Simulation summary

Within binary-encounter-Bethe (BEB) theory on Hartree-Fock orbitals with an ωB97M-V threshold, gaseous ZnFI (name: fluoroiodozinc) (remark: not checked against measurements) is found to have an electron-impact total ionization cross section (TICS) at 100 eV of 8.05 Å², an electron-impact total ionization cross section (TICS) at 200 eV of 6.60 Å², an electron-impact total ionization cross section (TICS) at 500 eV of 4.16 Å² and an electron-impact total ionization cross section (TICS) at 1000 eV of 2.64 Å². A freestanding [110]-oriented nanowire, 1.32 nm in diameter, of CoSi2 (Fm-3m) (41 atoms per unit cell, composition Co14Si27) was studied in r²SCAN (remark: magnetic here, unlike the bulk, perhaps spuriously; functionals differ widely on its moments; its moments gain little, and may vanish with more k-points; another spin state competes), where its largest atomic moment, m_max equals 0.07 μB, its algebraically smallest magnetic moment on any atom (largest moment defined as positive) equals -0.07 μB and its net total of the atom-resolved magnetic moments (41-atom cell) equals 0.02 μB.